Simulation summary

O-MoO2Br* product of O-H* + MoO2Br2 → O-MoO2Br* + HBr on hydroxylated monoclinic ZrO2(-111) with 4.5 bridging OH/nm², reaction MoO2Br* + H2 → MoHOBr(OH)*, 10 Pa gas pressure, 1.33 nm² cell
functional: transition-state theory on r²SCAN+rVV10
remark: not checked against measurements; with estimated vibrations
log10 of the prefactor of the reaction from the adsorbed state in s⁻¹ (250 °C): 11.3
log10 of the rate constant of the reaction from the adsorbed state in s⁻¹ (250 °C): -4.9

wurtzite CoO(0001) with 5.7 bridging OH per nm² (a model of cobalt's native oxide), reaction Ru(tmm)(CO)3 → C7H5O3Ru* + H* (by C-H scission, and then H2O leaves to the gas; Ru(tmm)(CO)3 = tricarbonyl(trimethylenemethane)ruthenium) at a full inhibitor layer of butylphosphonic acid (bound by BuPO3H2 → PC4H10O3* + H*; 2.8 per nm²), 1.40 nm² cell, gas at 10 Pa
functional: transition-state theory on r²SCAN+rVV10
remark: not checked against measurements; from a constrained structure, not a true saddle; the highest top is that of the by-product's leaving; with estimated vibrations
log10 of the prefactor of the reaction from the adsorbed state in s⁻¹ (250 °C): 12.9
log10 of the rate constant of the reaction from the adsorbed state in s⁻¹ (250 °C): -18.1

bare W(110), reaction SiH3(NSi2H6) → SiH3(NSi2H6)* (between the inhibitors) at a full inhibitor layer of aniline (bound by aniline → C6H6N* + ½ H2; 2.7 per nm²), 1.48 nm² cell, gas at 10 Pa
functional: transition-state theory on r²SCAN+rVV10
remark: not checked against measurements; from a constrained structure, not a true saddle; the inhibitors move aside, over an unknown barrier; the top may be a constrained point on the way into the layer; with estimated vibrations
log10 of the prefactor of the reaction from the adsorbed state in s⁻¹ (250 °C): 12.1
log10 of the rate constant of the reaction from the adsorbed state in s⁻¹ (250 °C): 8.8

TiN(111) ending in a complete oxygen layer at the would-be nitrogen sites, with every third O atom bonded to H, reaction O-H* + Ru(PhEt)(Et-chd) → O-Ru(Et-chd)(PhEt·H)* (Ru(PhEt)(Et-chd) = (1-ethyl-1,4-cyclohexadiene)(ethylbenzene)ruthenium), 10 Pa gas pressure, 0.93 nm² cell
functional: transition-state theory on r²SCAN+rVV10
remark: this method missed its lab check on sticking probabilities; a higher saddle may lie on the way; a structure isn't fully relaxed; crowded by its periodic images; with estimated vibrations
log10 of the prefactor of the reaction from the adsorbed state in s⁻¹ (250 °C): 10.5
log10 of the rate constant of the reaction from the adsorbed state in s⁻¹ (250 °C): -3.1

clean Ru(0001), reaction [C4H9S]* + Ru(acac)2(CO)2 → [C4H9S]Ru(acac)2(CO)* + CO (Ru(acac)2(CO)2 = bis(acetylacetonato)dicarbonylruthenium) at a full inhibitor layer of butanethiol (bound by BuSH → C4H9S* + ½ H2; 5.7 per nm²), less one molecule per cell,, 10 Pa gas pressure, 1.57 nm² cell
functional: transition-state theory on r²SCAN+rVV10
remark: not checked against measurements; from a constrained structure, not a true saddle; with estimated vibrations
log10 of the prefactor of the reaction from the adsorbed state in s⁻¹ (250 °C): 11.4
log10 of the rate constant of the reaction from the adsorbed state in s⁻¹ (250 °C): -32.9

amorphous HfO2 with 6.7 OH per nm², reaction O-H* + HfCp(OMe)3 → O-Hf(OMe)3* + CpH (HfCp(OMe)3 = (cyclopentadienyl)trimethoxohafnium) at a full inhibitor layer of aniline (bound by aniline + OH* → C6H6N* + H2O; 4.2 per nm²), less one molecule per cell,, 1.19 nm² cell, gas at 10 Pa
functional: transition-state theory on r²SCAN+rVV10
remark: not checked against measurements; a higher saddle may lie on the way; one patch of a glass that a learned potential made; the top may be a constrained point on the way into the layer; with estimated vibrations
log10 of the prefactor of the reaction from the adsorbed state in s⁻¹ (250 °C): 5.4
log10 of the rate constant of the reaction from the adsorbed state in s⁻¹ (250 °C): -0.3

hydroxylated hexagonal La2O3(0001), with 10.0 OH per nm², reaction MoO2Cl2 → MoO2Cl* + Cl* at a full inhibitor layer of butanethiol (bound by BuSH + OH* → C4H9S* + H2O; 5.8 per nm²), less one molecule per cell,, 1.20 nm² cell, gas at 10 Pa
functional: transition-state theory on r²SCAN+rVV10
remark: not checked against measurements; from a constrained structure, not a true saddle; the slab has a lower form; the surface has many forms, and lower ones may exist; the top may be a constrained point on the way into the layer; the top of the way in, as none of the reaction's own was located; with estimated vibrations
log10 of the prefactor of the reaction from the adsorbed state in s⁻¹ (400 °C): 12.2
log10 of the rate constant of the reaction from the adsorbed state in s⁻¹ (400 °C): 10.7

clean Rh(111), reaction MoO2Cl2 → MoOCl2* + O* at a full inhibitor layer of butanethiol (bound by BuSH → C4H9S* + ½ H2; 7.0 per nm²), less one molecule per cell,, 10 Pa gas pressure, 0.99 nm² cell
functional: transition-state theory on r²SCAN+rVV10
remark: not checked against measurements; an unconfirmed saddle; r2SCAN+rVV10's magnetism here may be an artefact; the reference layer relaxed to a lower form; with estimated vibrations
log10 of the prefactor of the reaction from the adsorbed state in s⁻¹ (400 °C): 12.6
log10 of the rate constant of the reaction from the adsorbed state in s⁻¹ (400 °C): 1.1